DFT results

(-111)-oriented monoclinic HfO2 after surface hydroxylation (2.3 × 10¹⁴ terminal and 2.3 × 10¹⁴ bridging OH groups/cm²), surface O atom (bonded to 3 Hf, and to Si of the adsorbate; 1.2 Å below the adsorbate-free surface's top heavy atom) beside intact adsorbed SiF4, at a coverage of 0.76/nm² by r²SCAN+rVV10 => shortest bond length O-Hf 2.25 Å, longest bond length O-Hf 2.31 Å, bond length O-Si (to the adsorbate) 1.79 Å